Relaxed structures from a DFT study of randomly placed Cr vacancies in Cr3Si (Pm-3n); 6.2 per 100 lattice sites, or 8% of the Cr sites, begun with parallel moments

They can include metastable forms, forms that only their symmetry keeps from distorting, and reference structures, such as a clean host or a free molecule. Many lattices were held, and may come from another functional. Learned potentials proposed many of the starting structures, and made any amorphous part.

A periodic cell (132 Cr and 48 Si atoms, net moment 0.2 μB), relaxed in PBEsol with the lattice free:
180
Lattice="-0.0059 -8.8068 -8.9135 0.0034 -8.7999 8.9066 -13.3122 -0.0018 -0.007" pbc="T T T"
Si -6.666 -10.986 -6.678
Cr -12.212 -8.803 -6.718
Cr -9.986 -8.797 -6.718
Cr -7.77 -8.774 -6.694
Cr -5.543 -8.791 -6.692
Cr -3.334 -8.795 -6.685
Cr -1.113 -8.794 -6.694
Cr -8.88 -10.998 -5.583
Cr -4.445 -11.005 -5.573
Cr -0.005 -11.033 -5.579
Cr -13.292 -6.628 -5.587
Cr -8.889 -6.618 -5.585
Cr -4.404 -6.626 -5.552
Cr -11.104 -7.715 -4.585
Si -8.886 -13.199 -4.46
Cr -6.64 -12.097 -4.465
Cr -11.097 -9.882 -4.542
Cr -2.22 -9.902 -4.475
Cr -6.668 -9.826 -4.466
Cr -6.659 -7.588 -4.474
Cr -2.219 -7.596 -4.472
Cr -11.121 -5.519 -4.504
Si -0.042 -4.438 -4.456
Cr -11.118 -12.189 -4.446
Cr -2.223 -12.193 -4.448
Si -8.895 -8.792 -4.435
Si -4.432 -8.796 -4.424
Si -0.006 -8.822 -4.443
Si -4.422 -4.481 -4.406
Si -8.897 -4.427 -4.439
Cr -13.314 -11.024 -3.352
Cr -8.882 -10.991 -3.353
Cr -13.283 -6.633 -3.378
Cr -4.445 -11 -3.341
Cr -8.881 -6.604 -3.333
Cr -4.436 -6.627 -3.279
Cr -5.554 -13.194 -2.256
Cr -1.024 -8.784 -2.256
Si -11.085 -6.691 -2.251
Si -6.673 -6.551 -2.271
Si -2.187 -6.581 -2.252
Si -11.1 -15.417 -2.16
Cr -12.205 -13.205 -2.223
Cr -9.997 -13.211 -2.226
Cr -7.769 -13.2 -2.241
Cr -3.337 -13.16 -2.207
Cr -1.121 -13.162 -2.2
Si -6.675 -10.972 -2.249
Si -2.209 -10.954 -2.239
Si -11.1 -10.907 -2.244
Cr -7.842 -8.775 -2.235
Cr -5.622 -8.78 -2.215
Cr -3.257 -8.777 -2.213
Cr -12.074 -4.421 -2.242
Cr -7.886 -4.402 -2.227
Cr -5.605 -4.387 -2.174
Cr -3.327 -4.408 -2.196
Cr -1.027 -4.413 -2.223
Si -11.039 -2.242 -2.237
Si -6.659 -2.231 -2.238
Si -2.196 -2.227 -2.232
Cr -8.813 -15.404 -1.118
Cr -4.436 -15.39 -1.14
Cr -0.083 -15.385 -1.078
Cr -13.31 -10.99 -1.126
Cr -8.886 -11.022 -1.127
Cr -4.446 -10.961 -1.13
Cr -13.273 -6.6 -1.118
Cr -8.885 -6.628 -1.136
Cr -4.452 -6.574 -1.084
Cr -13.299 -2.196 -1.122
Cr -8.85 -2.176 -1.127
Cr -4.429 -2.234 -1.106
Si -8.927 -8.83 -0.054
Si -8.945 -4.394 -0.052
Si -13.281 -17.577 -0.02
Si -8.913 -17.577 -0.021
Cr -6.639 -16.509 -0.01
Cr -2.239 -16.497 -0.015
Cr -6.654 -14.29 -0.028
Cr -2.266 -14.28 -0.016
Si -8.921 -13.238 -0.002
Si -4.476 -13.175 0.028
Si -0.001 -13.194 0.014
Cr -11.1 -12.198 -0.019
Cr -6.689 -12.107 -0.039
Cr -2.244 -12.015 -0.006
Cr -11.11 -9.987 0.048
Cr -6.659 -9.897 0.008
Cr -2.217 -9.778 0.023
Si -0.002 -8.779 -0.043
Si -4.434 -8.733 0.015
Cr -6.686 -7.693 -0.032
Cr -2.203 -5.617 -0.028
Cr -11.117 -5.539 0.019
Cr -6.709 -5.502 -0.017
Si -13.302 -4.411 -0.022
Cr -2.213 -3.387 0
Cr -6.662 -3.301 0.018
Cr -11.114 -3.235 0.014
Cr -6.655 -1.095 -0.005
Cr -2.208 -1.103 0.001
Cr -11.094 -1.017 -0.015
Cr -11.098 -7.709 0.058
Si -4.438 -4.478 0.055
Cr -8.775 -15.413 1.089
Cr -4.423 -15.408 1.107
Cr -0.087 -15.387 1.078
Cr -8.85 -11.021 1.109
Cr -4.423 -10.968 1.105
Cr -0.02 -10.995 1.122
Cr -13.298 -6.602 1.1
Cr -8.88 -6.616 1.104
Cr -8.871 -2.191 1.113
Cr -4.434 -2.208 1.118
Cr -0.008 -2.194 1.116
Si -11.084 -15.38 2.028
Si -6.601 -15.342 2.229
Cr -12.224 -13.205 2.222
Cr -9.94 -13.205 2.225
Cr -7.731 -13.191 2.215
Cr -3.47 -13.187 2.234
Cr -1.193 -13.172 2.213
Si -6.593 -11.088 2.217
Si -11.087 -11.039 2.232
Si -2.23 -10.999 2.243
Cr -12.206 -8.842 2.207
Cr -9.975 -8.845 2.213
Cr -7.765 -8.831 2.21
Cr -5.544 -8.827 2.237
Cr -3.33 -8.808 2.25
Cr -1.107 -8.794 2.235
Si -6.611 -6.612 2.174
Cr -12.199 -4.431 2.228
Cr -9.985 -4.421 2.214
Cr -7.78 -4.407 2.207
Cr -3.335 -4.41 2.245
Cr -1.095 -4.412 2.221
Si -11.094 -2.209 2.218
Si -2.218 -2.212 2.237
Si -2.231 -15.341 2.257
Si -11.087 -6.665 2.301
Si -2.202 -6.58 2.264
Cr -5.556 -4.384 2.256
Cr -4.43 -6.629 3.217
Cr -8.858 -11.007 3.328
Cr -4.414 -11.048 3.341
Cr -0.007 -11 3.342
Cr -8.843 -6.592 3.329
Cr -0.003 -6.607 3.36
Cr -6.683 -12.195 4.443
Cr -11.11 -12.074 4.432
Cr -6.657 -9.992 4.436
Cr -11.096 -9.809 4.444
Si -8.905 -8.775 4.446
Si -4.422 -8.833 4.439
Cr -6.656 -7.724 4.427
Cr -2.223 -7.62 4.446
Cr -6.653 -5.504 4.422
Cr -2.229 -12.209 4.469
Cr -2.198 -9.906 4.467
Si -13.295 -8.773 4.453
Cr -11.076 -5.613 4.481
Si -4.377 -4.464 4.451
Si -0.037 -4.456 4.474
Cr -4.443 -6.641 5.497
Cr -13.289 -11.003 5.562
Cr -8.854 -10.998 5.558
Cr -4.422 -11.041 5.584
Cr -13.294 -6.609 5.578
Cr -8.871 -6.583 5.563
Si -6.631 -6.599 6.647
Si -2.231 -6.544 6.614
Cr -12.173 -8.818 6.681
Cr -9.995 -8.799 6.676
Cr -7.745 -8.804 6.665
Cr -5.539 -8.817 6.661
Cr -3.317 -8.8 6.673
Cr -1.114 -8.788 6.686
Si -4.43 -8.804 8.896

A periodic cell (132 Cr and 48 Si atoms, net moment 1.1 μB), relaxed in PBEsol with the lattice free:
180
Lattice="4.4322 -8.8294 4.4271 13.3118 4.4186 -0.0073 -0.0097 4.4258 13.3134" pbc="T T T"
Si 13.253 4.406 0.096
Cr 8.873 2.207 1.106
Cr 13.344 2.207 1.173
Si 2.198 -2.202 2.235
Cr 3.25 0.005 2.221
Cr 5.536 0.019 2.182
Cr 7.74 0.018 2.192
Cr 9.992 -0.018 2.219
Cr 12.191 -0.044 2.219
Cr 14.425 -0.022 2.211
Si 6.673 2.217 2.21
Si 11.159 2.173 2.197
Si 6.649 -2.169 2.264
Cr 1.025 0.004 2.286
Cr 13.334 -2.251 3.308
Cr 4.409 -2.228 3.342
Cr 8.904 2.146 3.326
Cr 4.437 2.18 3.319
Cr 8.885 -2.23 3.411
Cr 13.324 2.178 3.457
Cr 6.599 -7.721 4.447
Cr 6.655 -5.432 4.434
Cr 11.09 -5.436 4.427
Si 8.878 -4.382 4.446
Si 13.335 -4.444 4.428
Cr 15.522 -3.399 4.413
Cr 2.193 -3.332 4.433
Cr 11.138 -3.211 4.447
Cr 15.529 -1.121 4.443
Si 8.867 -0.093 4.431
Si 4.469 -0.049 4.426
Si 13.251 -0.049 4.437
Cr 6.667 0.998 4.435
Cr 11.063 1.011 4.447
Cr 2.227 1.106 4.415
Cr 6.67 3.23 4.423
Cr 11.095 3.183 4.438
Si 8.912 4.376 4.428
Si 4.43 -4.424 4.455
Cr 6.634 -3.211 4.466
Cr 2.187 -1.11 4.454
Si 13.253 4.419 4.45
Cr 8.862 -6.628 5.539
Cr 13.367 -2.268 5.542
Cr 4.425 2.205 5.537
Cr 4.456 -6.601 5.62
Cr 4.399 -2.228 5.563
Cr 8.898 2.168 5.557
Cr 8.885 -2.213 5.671
Si 6.639 -6.602 6.643
Cr 7.776 -4.412 6.633
Cr 9.997 -4.428 6.637
Cr 14.408 -0.136 6.613
Cr 3.317 -0.017 6.631
Cr 7.775 0.028 6.63
Cr 9.997 0.046 6.634
Si 2.154 2.201 6.605
Si 6.657 2.212 6.639
Cr 7.778 4.426 6.642
Cr 9.984 4.42 6.65
Cr 14.524 -4.473 6.668
Cr 3.305 -4.422 6.665
Cr 5.522 -4.368 6.692
Cr 12.288 -4.419 6.651
Si 15.614 -2.312 6.653
Si 2.106 -2.249 6.655
Si 6.677 -2.157 6.663
Si 11.09 -2.198 6.659
Cr 1.069 0.019 6.658
Cr 5.522 0.022 6.678
Cr 12.219 -0.043 6.658
Si 11.214 2.225 6.666
Cr 12.225 4.492 6.655
Cr 4.413 2.238 7.738
Cr 13.297 6.673 7.683
Cr 4.412 -2.181 7.776
Cr 13.326 -2.224 7.756
Cr 8.89 2.227 7.755
Cr 4.462 -6.592 7.885
Cr 6.662 -5.511 8.841
Si 8.886 -4.379 8.809
Cr 2.196 -1.163 8.843
Cr 15.484 -1.005 8.82
Si 8.873 -0.026 8.822
Si 13.318 0.055 8.833
Cr 2.207 3.362 8.804
Si 13.311 4.414 8.837
Cr 11.086 5.543 8.85
Si 4.379 -4.396 8.916
Cr 6.631 -3.28 8.877
Cr 11.122 -3.311 8.872
Cr 15.509 -3.231 8.86
Cr 6.625 -1.104 8.912
Cr 11.12 -1.117 8.886
Si 4.395 0.038 8.869
Cr 2.202 1.111 8.86
Cr 6.645 1.128 8.866
Cr 11.089 1.123 8.868
Cr 6.616 3.329 8.851
Cr 11.073 3.323 8.893
Si 8.842 4.446 8.876
Cr 8.854 -2.204 9.864
Cr 13.271 2.254 9.906
Cr 13.317 6.639 9.91
Cr 4.448 -2.159 9.958
Cr 13.308 -2.201 9.959
Cr 8.856 2.211 9.956
Cr 4.439 2.255 9.971
Cr 7.756 -4.436 11.039
Si 15.572 -2.173 11.02
Cr 12.194 -0.008 11.044
Si 15.512 2.193 11.001
Cr 5.539 -4.4 11.083
Cr 9.978 -4.407 11.056
Si 6.652 -2.238 11.142
Si 11.08 -2.197 11.082
Cr 3.307 0.019 11.091
Cr 5.529 -0.002 11.086
Cr 7.747 0.014 11.068
Cr 9.97 -0.001 11.053
Cr 14.417 -0.004 11.07
Cr 16.637 0.011 11.122
Si 6.631 2.227 11.098
Si 11.075 2.165 11.141
Si 2.252 2.284 11.062
Cr 7.674 4.437 11.079
Cr 9.964 4.401 11.076
Cr 12.178 4.404 11.055
Cr 5.433 4.452 11.059
Cr 14.42 4.459 11.082
Si 11.106 6.587 11.117
Cr 8.873 -2.152 12.108
Cr 13.324 2.271 12.118
Cr 4.398 -2.175 12.189
Cr 13.333 -2.174 12.169
Cr 4.439 2.201 12.196
Cr 8.833 2.261 12.203
Cr 8.845 6.639 12.179
Cr 13.344 6.659 12.186
Si 4.506 -4.353 13.32
Si 8.816 -4.325 13.276
Cr 11.07 -3.214 13.283
Cr 6.675 -1.16 13.318
Cr 15.528 -1.075 13.305
Cr 11.08 -0.979 13.278
Si 4.424 0.001 13.314
Si 8.894 0.072 13.295
Si 13.252 0.092 13.276
Cr 2.197 1.105 13.309
Cr 6.633 1.056 13.327
Cr 15.523 1.122 13.293
Cr 2.161 3.33 13.333
Cr 6.631 3.348 13.311
Cr 11.076 3.292 13.291
Cr 15.479 3.327 13.279
Si 4.354 4.426 13.255
Si 8.922 4.479 13.297
Si 13.191 4.498 13.303
Cr 6.614 5.527 13.297
Cr 11.087 7.604 13.291
Cr 4.444 -2.179 14.423
Cr 13.308 -2.166 14.388
Cr 8.886 -2.127 14.405
Cr 4.419 2.224 14.43
Cr 8.829 2.269 14.408
Cr 13.313 2.258 14.414
Si 6.675 -2.217 15.529
Si 11.076 -2.174 15.506
Cr 3.305 0.009 15.535
Cr 5.526 0.013 15.537
Cr 7.753 0.039 15.534
Cr 9.966 0.027 15.534
Cr 12.211 0.022 15.518
Cr 14.421 -0.012 15.495
Cr 16.705 -0.018 15.517
Si 11.069 2.199 15.495
Si 15.547 2.187 15.53
Cr 5.567 -4.412 15.573
Cr 8.867 -2.164 16.616
Cr 4.446 -2.205 16.656

A periodic cell (132 Cr and 48 Si atoms), relaxed in PBEsol with the lattice free:
180
Lattice="-0.0009 -8.9245 -8.8493 0.0103 -8.9107 8.8354 -13.2398 -4.4518 -0.0119" pbc="T T T"
Si -0.018 -8.927 -8.839
Cr -8.81 -11.12 -7.885
Cr -4.398 -11.154 -7.663
Cr -9.917 -13.383 -6.671
Cr -7.712 -13.389 -6.677
Cr -12.147 -13.347 -6.667
Si -11.027 -11.128 -6.667
Cr -5.504 -8.92 -6.653
Cr -3.347 -8.894 -6.694
Cr -1.115 -8.875 -6.658
Si -6.586 -11.156 -6.615
Si -2.232 -11.122 -6.585
Cr -8.824 -11.136 -5.629
Cr -0.003 -6.689 -5.536
Cr -6.613 -14.489 -4.486
Si -13.234 -13.415 -4.487
Si -4.435 -13.353 -4.481
Si -8.807 -13.35 -4.461
Cr -11.028 -12.252 -4.452
Cr -6.626 -12.25 -4.455
Cr -11.028 -10.024 -4.452
Cr -11.042 -16.723 -4.42
Cr -11.015 -14.478 -4.419
Cr -2.213 -12.243 -4.412
Cr -2.191 -10.054 -4.426
Cr -6.602 -10.025 -4.432
Si -13.236 -8.908 -4.434
Si -8.81 -8.928 -4.444
Si -4.368 -8.876 -4.447
Cr -6.614 -7.804 -4.415
Cr -2.176 -7.778 -4.439
Cr -2.161 -5.573 -4.367
Cr -4.36 -11.128 -3.471
Cr -4.407 -15.603 -3.423
Cr 0.003 -11.175 -3.447
Cr -8.796 -11.128 -3.352
Cr -4.41 -6.667 -3.365
Cr -8.787 -15.532 -3.335
Cr -8.824 -6.715 -3.324
Cr -0.002 -6.692 -3.323
Cr -12.181 -13.377 -2.256
Cr -3.41 -13.398 -2.279
Cr -1.141 -8.916 -2.271
Cr -12.025 -17.848 -2.233
Si -11.001 -15.624 -2.246
Si -6.561 -15.554 -2.238
Si -2.233 -15.581 -2.213
Cr -9.851 -13.355 -2.241
Cr -1.111 -13.378 -2.239
Cr -7.614 -13.343 -2.236
Si -11.016 -11.159 -2.232
Si -6.544 -11.175 -2.248
Si -2.214 -11.143 -2.232
Cr -12.134 -8.918 -2.188
Cr -9.924 -8.92 -2.225
Cr -7.632 -8.931 -2.218
Cr -5.408 -8.933 -2.237
Si -2.262 -6.779 -2.218
Si -11.049 -6.694 -2.197
Si -6.591 -6.707 -2.222
Cr -1.12 -4.487 -2.185
Cr -5.512 -4.438 -2.193
Cr -3.297 -4.45 -2.19
Cr -13.229 -15.62 -1.21
Cr -4.41 -11.131 -1.191
Cr -4.409 -15.598 -1.058
Cr -0.019 -15.598 -1.113
Cr -8.792 -15.538 -1.141
Cr -8.792 -11.124 -1.118
Cr -8.825 -6.698 -1.109
Cr -4.419 -6.705 -1.101
Cr -0.005 -6.701 -1.119
Cr -0.01 -2.248 -1.008
Si -8.834 -17.825 -0.133
Si -4.397 -13.34 -0.062
Cr -2.204 -5.663 -0.056
Si -8.821 -4.405 -0.057
Cr -11.043 -21.171 -0.019
Cr -11.075 -18.938 0.001
Cr -6.62 -18.942 0.033
Si -4.438 -17.835 -0.03
Cr -11.019 -16.712 -0.044
Cr -6.638 -16.719 -0.013
Cr -2.212 -16.707 -0.011
Cr -11.028 -14.482 -0.048
Cr -6.609 -14.475 -0.006
Cr -2.214 -14.405 0.001
Si -8.802 -13.353 -0.02
Si -0.028 -13.341 -0.043
Cr -11.038 -12.27 -0.029
Cr -6.601 -12.246 -0.026
Cr -2.217 -12.139 -0.049
Cr -11.041 -10.038 -0.006
Cr -6.596 -10.027 -0.009
Si -0.061 -8.995 -0.037
Si -8.827 -8.912 0.003
Si -4.378 -8.889 0.018
Cr -2.195 -7.87 -0.008
Cr -11.052 -7.81 0.02
Cr -6.618 -7.81 -0.028
Cr -11.028 -5.576 0.02
Cr -6.632 -5.586 -0.034
Cr -6.584 -3.35 0.027
Cr -2.228 -3.346 0.048
Cr -2.23 -1.093 0.03
Si -4.387 -4.541 0.052
Si -0.062 -4.489 0.089
Cr -8.796 -15.59 1.085
Cr -4.43 -15.577 1.098
Cr -0.034 -15.576 1.091
Cr -13.201 -11.214 1.091
Cr -0.011 -11.156 1.089
Cr -8.817 -11.142 1.097
Cr -4.438 -11.136 1.071
Cr -8.843 -6.676 1.112
Cr -0.013 -2.228 1.184
Cr -5.408 -13.339 2.148
Si -6.54 -6.679 2.144
Cr -12.208 -17.82 2.173
Cr -9.921 -17.809 2.169
Cr -7.733 -17.804 2.169
Si -11.039 -15.608 2.175
Si -6.541 -15.584 2.24
Si -2.268 -15.548 2.227
Cr -12.122 -13.387 2.175
Cr -9.924 -13.372 2.194
Cr -7.625 -13.366 2.199
Cr -1.197 -13.351 2.213
Si -11.015 -11.147 2.226
Si -6.614 -11.148 2.223
Si -2.251 -11.149 2.16
Cr -12.175 -8.943 2.201
Cr -9.982 -8.917 2.229
Cr -7.726 -8.914 2.232
Cr -5.536 -8.928 2.222
Cr -3.289 -8.887 2.243
Cr -1.12 -8.915 2.225
Si -2.189 -6.661 2.155
Cr -5.431 -4.459 2.186
Cr -3.15 -4.446 2.213
Si -11.102 -6.685 2.266
Cr -4.369 -6.708 3.222
Cr -8.81 -15.6 3.284
Cr -13.226 -11.155 3.298
Cr -4.418 -11.124 3.314
Cr -0.023 -11.142 3.317
Cr -8.811 -6.701 3.304
Cr -8.818 -11.132 3.386
Cr -11.022 -16.713 4.398
Cr -11.027 -14.49 4.407
Cr -6.576 -14.489 4.429
Si -8.796 -13.395 4.385
Si -4.364 -13.386 4.378
Cr -11.032 -12.276 4.43
Cr -6.574 -12.257 4.444
Cr -2.2 -12.246 4.426
Cr -2.215 -10.03 4.434
Si -4.435 -8.914 4.437
Si -0.001 -8.926 4.42
Cr -6.628 -7.795 4.395
Cr -2.207 -7.801 4.419
Cr -2.218 -5.573 4.409
Si -0.01 -4.471 4.415
Cr -11.033 -10.035 4.455
Cr -6.631 -10.021 4.456
Si -8.838 -8.911 4.558
Cr -8.817 -11.242 5.535
Cr -4.433 -11.156 5.538
Cr -13.229 -11.145 5.52
Cr -0.008 -11.148 5.54
Cr -12.148 -13.37 6.634
Cr -9.921 -13.401 6.597
Cr -7.707 -13.404 6.595
Cr -5.647 -8.901 6.64
Cr -3.388 -8.91 6.636
Cr -1.118 -8.909 6.642
Si -10.982 -11.135 6.66
Si -6.665 -11.128 6.686
Si -2.215 -11.134 6.668
Cr -4.418 -11.175 7.819
